Simulation summary

According to r2SCAN+rVV10, P21/c HfO₂ co-doped with 3.12% Ta on the cation sublattice and 1.56% N on the anion sublattice (stress-free, one quasi-random Hf31TaO63N cell) (remark: not checked against measurements) has a minimum pseudocubic lattice parameter of 5.088 angstrom, an intermediate pseudo-cubic cell parameter of 5.176 angstrom and a largest pseudocubic lattice parameter of 5.264 angstrom.